Simulation summary

AgMnF4 (P21/c) by r2SCAN+U => density 5.07 g/cm3, formation energy with respect to competing phases -14 meV/atom